Simulation summary

According to HSE06 ΔSCF, a Zn atom (bonded to 4 O at 1.94 to 2.06 Å; 2.3 Å from the defect's centre; 7.0 Å into the amorphous InGaZnO4 from the interface) at an O vacancy (charge 0; 6.4 Å into the amorphous InGaZnO4 from the interface) in a stack of a-Al$_{2}$O$_{3}$ on a-InGaZnO$_{4}$ (remark: atoms' shifts narrowly missed their lab check; one small model of the interface) has a Zn 2p chemical shift relative to the same atom in the absence of the defect of 0.46 eV. According to r2SCAN ΔSCF on HSE06 geometries, a Zn atom (bonded to 4 O at 1.96 to 2.02 Å; 2.2 Å from the defect's centre; 1.5 Å into the amorphous In3GaZn2O8 from the interface) at an O vacancy (charge +2; 1.6 Å into the amorphous In3GaZn2O8 from the interface) in a stack of amorphous HfO2 on amorphous In3GaZn2O8 (remark: atoms' shifts narrowly missed their lab check; one small model of the interface; includes a wider rearrangement of the stack) has a Zn 2p chemical shift relative to the same atom in the absence of the defect of 0.70 eV. At the LAK ΔSCF on r2SCAN geometries level, a Zn atom (neighbours O at 1.94, 1.96, 2.00 and 2.21 Å; nearest metal Ga at 3.08 Å; 2.61 Å from the defect) at interstitial H (charge +1; as a hydroxyl; nearest metals Zn at 2.6 Å, In at 2.6 Å, In at 2.7 Å, Ga at 3.3 Å and Ga at 3.6 Å) in low-density non-crystalline InGaZnO$_{4}$ (mass density 4.75 g/cm³) (remark: not checked against measurements; a learned potential made the glass; includes a lasting rearrangement of the glass; without the cell's charged background, about 0.2 eV higher per unit of positive charge) shows a Zn 2p core-level shift (CLS) from the mean Zn binding energy in the pristine film of 0.43 eV. At the HSE06 ΔSCF on r2SCAN geometries level, a $\mathrm{Ta_{Zn}}$ center in zinc(II) oxide (charge +3, atom: Zn with 3 O at 1.90 Å, 5.4 Å from the defect) (remark: such values missed their lab check, which had only other elements) shows a ΔE$_{B}$(Zn 2p) relative to the perfect crystal of 1.73 eV. At the PBEsol ΔSCF on HSE06 geometries level, a Zn atom (bonded to 4 O at 1.93 to 2.13 Å; 4.1 Å from the defect's centre; 3.2 Å into the amorphous InGaZnO4 from the interface) at a Ga vacancy with added H (charge 0; 2.8 Å into the amorphous InGaZnO4 from the interface) in a stack of a-SiO$_{2}$ on a-InGaZnO$_{4}$ (remark: atoms' shifts narrowly missed their lab check; one small model of the interface; includes a wider rearrangement of the stack) shows a Zn 2p chemical shift relative to the same atom in the absence of the defect of 0.00 eV, a contribution of initial-state effects to the zinc 2p XPS shift compared with the same atom without the defect of -0.02 eV and a final-state (screening) contribution to the Zn 2p binding energy shift relative to the same atom in the defect-free structure of 0.02 eV. According to r2SCAN ΔSCF, a Zn atom (neighbours O at 1.94, 1.98 and 1.98 Å; H at 1.61 Å; nearest metal Zn at 2.82 Å; 1.61 Å from the defect) at interstitial H (charge -1; as H on metal; nearest metals Zn at 1.6 Å, Zn at 1.7 Å, In at 2.6 Å, Ga at 2.9 Å and Zn at 3.2 Å) in amorphous In-Ga-Zn-O (In:Ga:Zn = 2:1:1) (remark: not checked against measurements; a learned potential made the glass; usually not the lowest form at this charge; includes a lasting rearrangement of the glass; without the cell's charged background, about 0.2 eV higher per unit of positive charge) has a Zn 2p core-level shift (CLS) from the mean Zn binding energy in the pristine film of 0.26 eV. At the r2SCAN ΔSCF level, a Zn atom (neighbours O at 2.01, 2.02, 2.06 and 2.23 Å; H at 1.78 Å; nearest metal In at 2.97 Å; 1.78 Å from the defect) at interstitial H (charge -1; as H on metal; nearest metals Zn at 1.8 Å, In at 1.9 Å, Ga at 2.7 Å, In at 3.2 Å and Ga at 3.2 Å) in amorphous In-Ga-Zn-O (In:Ga:Zn = 1:3:2) (remark: not checked against measurements; a learned potential made the glass; usually not the lowest form at this charge; without the cell's charged background, about 0.2 eV higher per unit of positive charge) shows a Zn 2p core-level shift (CLS) from the mean Zn binding energy in the pristine film of -0.38 eV. According to r2SCAN ΔSCF on HSE06 geometries, a Zn atom (bonded to 4 O at 1.87 to 2.26 Å; 2.3 Å from the defect's centre; 0.8 Å into the amorphous InGa3Zn2O8 from the interface) at a Ga vacancy with added 2 H (charge -1; 2.4 Å into the amorphous InGa3Zn2O8 from the interface) in a stack of amorphous Al2O3 on amorphous InGa3Zn2O8 (remark: atoms' shifts narrowly missed their lab check; one small model of the interface; includes a wider rearrangement of the stack) has a core-level shift (CLS) of Zn 2p from its mean binding energy inside the pristine (defect-free) amorphous InGa$_{3}$Zn$_{2}$O$_{8}$ of 0.06 eV. According to HSE06 ΔSCF on r2SCAN geometries, a Zn atom (neighbours O at 1.93, 2.02 and 2.06 Å; H at 1.64 Å; nearest metal Zn at 2.74 Å; 1.64 Å from the defect) at an O vacancy holding one H (charge +1; as H on metal; the missing O was bonded to 2 In and 2 Zn; nearest metals Zn at 1.7 Å, In at 2.5 Å, In at 2.7 Å, Zn at 2.8 Å and Ga at 3.1 Å) in amorphous In-Ga-Zn-O (In:Ga:Zn = 5:1:3) (remark: not checked against measurements; a learned potential made the glass; includes a lasting rearrangement of the glass; without the cell's charged background, about 0.2 eV higher per unit of positive charge) has a Zn 2p core-level shift (CLS) from the mean Zn binding energy in the pristine film of 0.35 eV. At the HSE06 ΔSCF on r2SCAN geometries level, a Zn atom (with a share of the trapped electrons; neighbours O at 1.93, 2.05 and 2.06 Å; nearest metal Zn at 2.50 Å; 3.02 Å from the defect) at interstitial H (charge -1; as a hydroxyl; nearest metals Ga at 2.3 Å, Zn at 2.4 Å, Zn at 2.5 Å, Zn at 2.6 Å and Zn at 2.6 Å) in amorphous In-Ga-Zn-O (In:Ga:Zn = 1:3:6) (remark: not checked against measurements; a learned potential made the glass; metals trap two of the electrons, and in HSE06 such forms are almost never as stable as charge +1; includes a lasting rearrangement of the glass; without the cell's charged background, about 0.2 eV higher per unit of positive charge) shows a Zn 2p core-level shift (CLS) from the mean Zn binding energy in the pristine film of 0.04 eV. At the LAK ΔSCF on r2SCAN geometries level, the nearest metal to an H on metal at interstitial H (charge -1) in amorphous In-Zn oxide (In:Zn = 1:3) (remark: not checked against measurements; a learned potential made the glass; without the cell's charged background, about 0.2 eV higher per unit of positive charge; some sites include a lasting rearrangement of the glass; most sites probably have a lower form) shows a mean Zn 2p core-level binding-energy shift over 15 Zn sites (relative to the Zn mean in the defect-free film) of 0.08 eV, a lowest Zn 2p binding energy shift among 15 Zn sites with respect to the Zn average in the defect-free film of -0.30 eV, a maximum ΔE$_{B}$(Zn 2p) over 15 Zn-occupied sites, referenced to the mean for Zn in the defect-free film of 0.34 eV, a mean core-level binding-energy shift ΔE$_{B}$ of Zn 2p (10 sites bonded to 3 O and 1 H, zero at the Zn average of the defect-free film) of 0.17 eV and a mean core-level binding-energy shift ΔE$_{B}$ of Zn 2p (4 sites bonded to 4 O and 1 H, zero at the Zn average of the defect-free film) of -0.08 eV. According to HSE06 ΔSCF on r2SCAN geometries, a Zn atom (neighbours O at 1.91, 1.91 and 2.06 Å; H at 1.64 Å; nearest metal Ga at 3.01 Å; 1.64 Å from the defect) at an O vacancy holding one H (charge -1; as H on metal; the missing O was bonded to 3 In and 1 Zn; nearest metals Ga at 1.7 Å, In at 1.7 Å, In at 2.5 Å, In at 2.9 Å and Zn at 3.2 Å) in amorphous In-Ga-Zn-O (In:Ga:Zn = 4:1:1) (remark: not checked against measurements; a learned potential made the glass; metals trap two of the electrons, and in HSE06 such forms are almost never as stable as charge +1; without the cell's charged background, about 0.2 eV higher per unit of positive charge) has a Zn 2p core-level shift (CLS) from the mean Zn binding energy in the pristine film of -0.37 eV. According to HSE06 ΔSCF on r2SCAN geometries, a Zn atom (neighbours O at 1.95, 2.00, 2.04 and 2.10 Å; nearest metal Zn at 2.79 Å; 2.59 Å from the defect) at interstitial H (charge +1; as a hydroxyl; nearest metals Zn at 2.4 Å, Zn at 2.6 Å, Zn at 2.6 Å, Zn at 2.6 Å and Zn at 2.7 Å) in amorphous In-Zn oxide (In:Zn = 1:2) (remark: not checked against measurements; a learned potential made the glass; the structure isn't a minimum in HSE06; without the cell's charged background, about 0.2 eV higher per unit of positive charge) has a Zn 2p core-level shift (CLS) from the mean Zn binding energy in the pristine film of 0.46 eV. At the r2SCAN ΔSCF level, a Zn atom (neighbours O at 1.81, 1.86 and 1.98 Å; nearest metal Zn at 2.86 Å; 2.28 Å from the defect) at an O vacancy (charge +2; the missing O was bonded to 1 In and 3 Zn; nearest metals Zn at 2.0 Å, Zn at 2.0 Å, Zn at 2.3 Å, In at 2.7 Å and In at 3.3 Å) in a-InZnO (In:Zn = 2:1) (remark: not checked against measurements; a learned potential made the glass; without the cell's charged background, about 0.2 eV higher per unit of positive charge) shows a Zn 2p core-level shift (CLS) from the mean Zn binding energy in the pristine film of 0.72 eV. At the r2SCAN ΔSCF level, a Zn atom (neighbours O at 1.91, 1.91 and 1.95 Å; nearest metal Zn at 2.82 Å; 2.28 Å from the defect) at an O vacancy (charge +2; the missing O was bonded to 1 Ga and 2 Zn; nearest metals Zn at 2.3 Å, Zn at 2.6 Å, Zn at 2.7 Å, Zn at 2.7 Å and Ga at 3.1 Å) in a-GaZnO (Ga:Zn = 1:5) (remark: not checked against measurements; a learned potential made the glass; includes a lasting rearrangement of the glass; without the cell's charged background, about 0.2 eV higher per unit of positive charge) shows a Zn 2p core-level shift (CLS) from the mean Zn binding energy in the pristine film of 0.53 eV. At the r2SCAN ΔSCF level, a Zn atom (neighbours O at 2.05, 2.09, 2.10, 2.18 and 2.20 Å; nearest metal Zn at 3.00 Å) in amorphous In-Ga-Zn oxide (In:Ga:Zn = 2:1:2) (defect-free, quenched sample 2) (remark: not checked against measurements; a learned potential made the glass) shows a Zn 2p core-level shift (CLS) from the mean Zn binding energy in the pristine film of 0.40 eV. According to HSE06 ΔSCF on r2SCAN geometries, a Zn atom (with a share of the trapped electrons; neighbours O at 1.92, 1.96 and 1.98 Å; nearest metal Ga at 2.41 Å; 2.19 Å from the defect) at interstitial H (charge -1; as a hydroxyl; nearest metals Zn at 2.2 Å, Zn at 2.4 Å, Zn at 2.4 Å, Ga at 2.6 Å and In at 2.9 Å) in amorphous In-Ga-Zn oxide (In:Ga:Zn = 1:1:4) (remark: not checked against measurements; a learned potential made the glass; it may ionize in a larger cell; metals trap two of the electrons, and in HSE06 such forms are almost never as stable as charge +1; without the cell's charged background, about 0.2 eV higher per unit of positive charge) has a Zn 2p core-level shift (CLS) from the mean Zn binding energy in the pristine film of -0.74 eV. At the HSE06 ΔSCF on r2SCAN geometries level, a Zn atom (with a share of the trapped electrons; neighbours O at 1.97, 2.02 and 2.22 Å; nearest metal Ga at 2.44 Å; 2.02 Å from the defect) at an O vacancy holding one H (charge -1; as H on metal; the missing O was bonded to 3 Ga; nearest metals Ga at 1.4 Å, Zn at 2.0 Å, Ga at 2.3 Å, Zn at 3.0 Å and Ga at 3.2 Å) in amorphous In-Ga-Zn-O (In:Ga:Zn = 1:2:1) (remark: not checked against measurements; a learned potential made the glass; metals trap two of the electrons, and in HSE06 such forms are almost never as stable as charge +1; without the cell's charged background, about 0.2 eV higher per unit of positive charge) shows a Zn 2p core-level shift (CLS) from the mean Zn binding energy in the pristine film of 0.05 eV. At the LAK ΔSCF on r2SCAN geometries level, the metal atom (of those within 4 Å) whose 1s level changes most at an O vacancy (charge +2) in a-GaZnO (Ga:Zn = 1:1) (remark: not checked against measurements; a learned potential made the glass; without the cell's charged background, about 0.2 eV higher per unit of positive charge; some sites include a lasting rearrangement of the glass) shows a mean Zn 2p core-level binding-energy shift over 6 Zn sites (relative to the Zn mean in the defect-free film) of 0.44 eV, a lowest Zn 2p binding energy shift among 6 Zn sites with respect to the Zn average in the defect-free film of -0.01 eV, a maximum ΔE$_{B}$(Zn 2p) over 6 Zn-occupied sites, referenced to the mean for Zn in the defect-free film of 1.19 eV, a Zn 2p core-level shift (CLS) averaged over the 3 sites with 3 O as bonded neighbours and referenced to the mean Zn binding energy in the defect-free film of 0.80 eV and a Zn 2p core-level shift (CLS) averaged over the 3 sites with 4 O as bonded neighbours and referenced to the mean Zn binding energy in the defect-free film of 0.09 eV. According to r2SCAN ΔSCF on HSE06 geometries, a Zn atom (bonded to 3 O at 1.86 to 1.94 Å; 3.4 Å from the defect's centre; 1.8 Å into the amorphous InGaZn4O7 from the interface) at an O vacancy with 2 N in place of 2 O beside it (charge +2; 1.2 Å into the amorphous Al2O3 from the interface) in a stack of a-Al$_{2}$O$_{3}$ on a-InGaZn$_{4}$O$_{7}$ (remark: atoms' shifts narrowly missed their lab check; one small model of the interface; includes a wider rearrangement of the stack) has a core-level shift (CLS) of Zn 2p from its mean binding energy inside the pristine (defect-free) amorphous InGaZn$_{4}$O$_{7}$ of 0.76 eV. At the LAK ΔSCF on r2SCAN geometries level, a Zn atom (neighbours O at 2.04, 2.06, 2.17 and 2.21 Å; H at 1.65 Å; nearest metal Zn at 2.96 Å; 1.65 Å from the defect) at interstitial H (charge -1; as H on metal; nearest metals Zn at 1.7 Å, Zn at 1.8 Å, In at 2.8 Å, Zn at 2.9 Å and Zn at 3.1 Å) in a-InZnO (In:Zn = 1:1) (remark: not checked against measurements; a learned potential made the glass; usually not the lowest form at this charge; without the cell's charged background, about 0.2 eV higher per unit of positive charge) shows a Zn 2p core-level shift (CLS) from the mean Zn binding energy in the pristine film of -0.10 eV. At the HSE06 ΔSCF on r2SCAN geometries level, a Zn atom (neighbours O at 1.84, 1.91, 2.02 and 2.18 Å; nearest metal In at 2.98 Å; 3.22 Å from the defect) at interstitial H (charge +1; as a hydroxyl; nearest metals In at 2.7 Å, Ga at 2.7 Å, In at 2.8 Å, In at 2.8 Å and Ga at 3.2 Å) in amorphous In-Ga-Zn oxide (In:Ga:Zn = 4:2:3) (remark: not checked against measurements; a learned potential made the glass; without the cell's charged background, about 0.2 eV higher per unit of positive charge) shows a Zn 2p core-level shift (CLS) from the mean Zn binding energy in the pristine film of 0.43 eV. At the HSE06 ΔSCF on r2SCAN geometries level, a Zn atom (neighbours O at 1.89, 1.95 and 2.05 Å; H at 1.67 Å; nearest metal In at 2.91 Å; 1.67 Å from the defect) at interstitial H (charge -1; as H on metal; nearest metals Zn at 1.7 Å, Zn at 1.8 Å, In at 2.6 Å, In at 2.9 Å and Ga at 3.0 Å) in amorphous In-Ga-Zn-O (In:Ga:Zn = 5:1:6) (remark: not checked against measurements; a learned potential made the glass; usually not the lowest form at this charge; without the cell's charged background, about 0.2 eV higher per unit of positive charge) shows a Zn 2p core-level shift (CLS) from the mean Zn binding energy in the pristine film of 0.09 eV. At the HSE06 ΔSCF on r2SCAN geometries level, a Zn atom (neighbours O at 1.90, 1.98 and 1.98 Å; H at 1.76 Å; nearest metal Zn at 2.99 Å; 1.76 Å from the defect) at an O vacancy holding one H (charge -1; as H on metal; the missing O was bonded to 2 In and 2 Zn; nearest metals Zn at 1.9 Å, In at 1.9 Å, Zn at 2.3 Å, In at 2.6 Å and Zn at 3.7 Å) in amorphous In-Ga-Zn oxide (In:Ga:Zn = 2:1:3) (remark: not checked against measurements; a learned potential made the glass; it may ionize in a larger cell; metals trap two of the electrons, and in HSE06 such forms are almost never as stable as charge +1; without the cell's charged background, about 0.2 eV higher per unit of positive charge) shows a Zn 2p core-level shift (CLS) from the mean Zn binding energy in the pristine film of 0.49 eV. At the r2SCAN ΔSCF on HSE06 geometries level, a Zn atom (bonded to 4 O at 1.92 to 2.09 Å; 2.3 Å from the defect's centre; 1.9 Å into the amorphous In3GaZn2O8 from the interface) at an O vacancy with added 2 H (charge +3; spin moment 1 μB; 1.9 Å into the amorphous In3GaZn2O8 from the interface) in a stack of amorphous Al2O3 on amorphous In3GaZn2O8 (remark: atoms' shifts narrowly missed their lab check; one small model of the interface; the mean of any spin-split line; includes a wider rearrangement of the stack; the passivant doesn't stay bonded at the defect) shows a core-level shift (CLS) of Zn 2p from its mean binding energy inside the pristine (defect-free) amorphous In$_{3}$GaZn$_{2}$O$_{8}$ of 1.01 eV.